Simulation summary

hexagonal NbMo3N4 (niobium molybdenum nitride) (P-6m2, No. 187) ((10-10) plane strained biaxially by +1%) was studied in PET-OMat-S (machine-learned potential), where its energy relative to the unstrained cell equals 4.613 meV/atom and its mean in-plane stress, positive in tension equals 6.964 GPa. trigonal TiSnS4 (titanium tin sulfide) (P-3m1, No. 164) ((0001) plane strained biaxially by -0.8%) was studied in PBE+D3(BJ), where its energy relative to the unstrained cell equals 1.495 meV/atom and its mean in-plane stress, positive in tension equals -1.360 GPa. Within PBEsol, a sheet of PbO (+2% uniaxial strain along a shortest lattice vector) is found to have an energy relative to the unstrained cell of -0.079 meV/atom and a uniaxial stress, positive in tension of -0.041 N/m. monoclinic InS (indium sulfide) (C2/m, No. 12) ((010) plane strained biaxially by +2%) was studied in PBE+D3(BJ), where its energy relative to the unstrained cell equals 5.237 meV/atom and its mean in-plane stress, positive in tension equals 1.871 GPa.